DFT results

r²SCAN run on ScNi2Ag (#123), Lu on the Sc site, 25% Lu substitution (remark: doubtful: differences from other cells or methods may come from unequal k-meshes, smearings or other settings) finished: electronic DOS in a window of about ±0.4 eV centered on the Fermi energy = 0.395 states/eV per atom
LDA run on Cu8In3Sn (#156) finished: electronic DOS in a window of about ±0.4 eV centered on the Fermi energy = 0.272 states/eV per atom
r²SCAN+D3(BJ)+SOC run on Mg3Rh3In (#166) finished: electronic DOS in a window of about ±0.4 eV centered on the Fermi energy = 0.286 states/eV per atom
r²SCAN run on ordered Nb3In0.25Al0.75 (#47), neutral Al vacancy (site 2 of 2), supercell size: 32 atoms finished: electronic DOS in a window of about ±0.4 eV centered on the Fermi energy = 1.160 states/eV per atom
BEEF-vdW run on Nb3VMo2Al2 (#5) finished: electronic DOS in a window of about ±0.4 eV centered on the Fermi energy = 1.146 states/eV per atom, V2MoAl–Nb2MoAl mixing energy (Ama2 endmembers as reference) = 13.64 meV/atom
r²SCAN run on Si3C4 (#44), B on the C site (site 6 of 8), 12.5% B substitution finished: electronic DOS in a window of about ±0.4 eV centered on the Fermi energy = 0.047 states/eV per atom
r²SCAN run on Ti2Co (I4/mmm) finished: electronic DOS in a window of about ±0.4 eV centered on the Fermi energy = 0.828 states/eV per atom, spin polarization P close to the Fermi level = 7.04 %, max. atomic spin moment m_s = 1.256 Bohr magnetons
TM run on Ta5Si3 (#69), In on the Ta site (11-fold site), 1 out of 20 finished: electronic DOS in a window of about ±0.4 eV centered on the Fermi energy = 0.356 states/eV per atom
HSE06 run on ScNbAs (#129), Sn on the Nb site, 1 out of 8 finished: electronic DOS in a window of about ±0.4 eV centered on the Fermi energy = 0.434 states/eV per atom
vdW-DF3-opt1 run on Nb3Si2 (P4/mbm), Ag substituting for Si, 1 in 12 finished: electronic DOS in a window of about ±0.4 eV centered on the Fermi energy = 0.546 states/eV per atom
vdW-DF2 run on Ba2MoO4 (#139), neutral Mo vacancy, supercell size: 35 atoms finished: electronic DOS in a window of about ±0.4 eV centered on the Fermi energy = 0.324 states/eV per atom
r²SCAN run on ScMnFe4 (#216), Al on the Fe site, 1 out of 16 finished: electronic DOS in a window of about ±0.4 eV centered on the Fermi energy = 0.913 states/eV per atom, spin polarization P close to the Fermi level = -58.62 %, total spin magnetic moment of the cell = 48.08 Bohr magnetons, max. atomic spin moment m_s = 3.824 Bohr magnetons